The V_Ti–P complex in TiSi₂ [Fddd, #70] was studied in RPBE on rescaled r2SCAN geometries (remark: not checked against measurements; a lower, broken-up form of the interstitial isn't counted), where its log₁₀ cv for 50% P trapping at 100 °C (cv in vacancies per host atom) equals -30.2, its log₁₀ cv for 50% P trapping at 400 °C (cv in vacancies per host atom) equals -16.8 and its log₁₀ cv for 50% P trapping at 800 °C (cv in vacancies per host atom) equals -10.6. Within PBEsol on rescaled r2SCAN geometries, P at a vacancy trap site in Mo [Im3̄m, #229] (remark: not checked against measurements) is found to have a log₁₀ cv for 50% P trapping at 100 °C (cv in vacancies per host atom) of -96.8, a log₁₀ cv for 50% P trapping at 400 °C (cv in vacancies per host atom) of -54.0 and a log₁₀ cv for 50% P trapping at 800 °C (cv in vacancies per host atom) of -34.2. Within RPBE on rescaled r2SCAN geometries, P trapped at a vacancy of Ru in RuAl [Pm-3m] (remark: not checked against measurements) is found to have a log₁₀ cv for 50% P trapping at 100 °C (cv in vacancies per host atom) of -59.8, a log₁₀ cv for 50% P trapping at 400 °C (cv in vacancies per host atom) of -33.8 and a log₁₀ cv for 50% P trapping at 800 °C (cv in vacancies per host atom) of -21.8. The V_Cu–P complex in CuAl₂ [I4/mcm, #140] was studied in r2SCAN+rVV10 on rescaled r2SCAN geometries (remark: not checked against measurements), where its log₁₀ cv for 50% P trapping at 100 °C (cv in vacancies per host atom) equals -18.3, its log₁₀ cv for 50% P trapping at 400 °C (cv in vacancies per host atom) equals -10.3 and its log₁₀ cv for 50% P trapping at 800 °C (cv in vacancies per host atom) equals -6.6. The V_Ni–P complex in NiAl [Pm3̄m, #221] was studied in r2SCAN+rVV10 on rescaled r2SCAN geometries (remark: not checked against measurements), where its log₁₀ cv for 50% P trapping at 100 °C (cv in vacancies per host atom) equals -43.9, its log₁₀ cv for 50% P trapping at 400 °C (cv in vacancies per host atom) equals -24.2 and its log₁₀ cv for 50% P trapping at 800 °C (cv in vacancies per host atom) equals -15.0.